Simulation summary

Mg$_3$CdTe$_4$ (P$\bar{4}$3m, cubic), potassium at an interstitial site, an ordered alloy
functional: r²SCAN+rVV10
remark: the guest may have taken a host atom's site; this charge state isn't settled
nearest-neighbor K-Te distance (charge state -1): 3.15 Å